At the PBE level, ordered Ta0.5Nb0.5As0.5P0.5 in Pc shows an a-axis lattice constant of 4.826 Å, a cell length b of 4.817 Å, a length of lattice vector c of 6.261 Å, a mass density of 9.386 g/cc, a mean nearest-neighbour (NN) spacing of 2.564 Å and an angle β between the conventional lattice vectors a and c of 112.6 °. At the PBEsol level, Fe5Ni3 in C222 (biaxially strained by +2% in the (001) plane ({110} in cubic notation)) shows an a-axis lattice constant of 5.027 Å, a cell length b of 7.319 Å and a length of lattice vector c of 4.874 Å. According to PBE, Te substituting for I in wurtzite CuI in P63mc (1 in 18) has an a-axis lattice constant of 4.283 Å, a length of lattice vector c of 7.059 Å and a change in cell volume per atom of -0.213 %. According to r2SCAN, Ge substituting for Si (next to 2 Si, 3 Ti and 4 Zr) in ZrTiSi2 in Pmn21 (1 in 16) has an a-axis lattice constant of 3.720 Å, a cell length b of 6.763 Å, a length of lattice vector c of 5.180 Å, an average distance from the impurity site to the 9 nearest atoms of 2.681 Å and a change in cell volume per atom of 0.436 %. According to LDA, ordered AlP0.75As0.25 in Amm2 has an a-axis lattice constant of 3.879 Å, a cell length b of 7.764 Å and a length of lattice vector c of 10.96 Å. At the LDA level, a Te-for-Se substitution in zinc blende cadmium selenide (sublattice concentration 1/16) shows an a-axis lattice constant of 6.022 Å, an average distance from the impurity site to the 4 nearest atoms of 2.733 Å and a change in cell volume per atom of 1.188 %. At the PBEsol level, half-Heusler titanium nickel tin shows an a-axis lattice constant of 5.868 Å. In experiments on it, a = 5.927 Å (MgAgAs type (half-Heusler)). At the PBEsol level, bcc iron in Im-3m shows an a-axis lattice constant of 2.786 Å, a mass density of 8.574 g/cc, a mean nearest-neighbour (NN) spacing of 2.413 Å and an average bond length from Fe to its 8 closest atoms of 2.413 Å. Experimentally, it has a = 2.867 Å (α, bcc) and a density of 7.86 g/cm³ (bc cubic, 293 K). According to LDA, a Ni-for-Ti substitution in BTO (BaTiO3) in Amm2 (16.7% Ni doping, +1% biaxial strain in the (001) plane) has an a-axis lattice constant of 3.974 Å, a cell length b of 5.661 Å, a length of lattice vector c of 5.521 Å, an average distance from the impurity site to the 6 nearest atoms of 1.947 Å and a change in cell volume per atom of -1.421 %. At the PBE level, Ti substituting for Sn in HfSnSi2O8 in I-4m2 (1 in 4) shows an a-axis lattice constant of 6.582 Å, a length of lattice vector c of 6.033 Å, an average distance from the impurity site to the 8 nearest atoms of 2.146 Å and a change in cell volume per atom of -1.169 %. At the PBE level, HfTiC2 in Pmmn shows an a-axis lattice constant of 3.182 Å, a cell length b of 4.520 Å and a length of lattice vector c of 6.353 Å. According to PBEsol, CaCu5-type LaCu5 has an a-axis lattice constant of 5.094 Å and a length of lattice vector c of 4.058 Å. Experiment gives it a = 5.17, c = 4.12 Å (Zn5Ca type). According to PBEsol, La2AuAgAl6 in Cmm2 has an a-axis lattice constant of 6.121 Å, a cell length b of 6.134 Å and a length of lattice vector c of 10.93 Å. According to PBEsol, CoCuAl2 in P4/mmm has an a-axis lattice constant of 2.855 Å, a length of lattice vector c of 5.956 Å, a mass density of 6.034 g/cc, a mean nearest-neighbour (NN) spacing of 2.482 Å and a min. internuclear distance of 2.455 Å. At the PBE+D3(BJ) level, an Al-for-Si substitution in silicon diselenide (SiSe2) in C2/c (sublattice concentration 1/12) shows an a-axis lattice constant of 11.35 Å, a cell length b of 5.674 Å, a length of lattice vector c of 5.847 Å, an average distance from the impurity site to the 4 nearest atoms of 2.399 Å and a change in cell volume per atom of -0.341 %. According to PBEsol, an Al-for-Ga substitution in ScInGaN3 in P3m1 (sublattice concentration 1/4) has an a-axis lattice constant of 3.153 Å, a length of lattice vector c of 7.621 Å, an average distance from the impurity site to the 6 nearest atoms of 2.129 Å and a change in cell volume per atom of -0.745 %.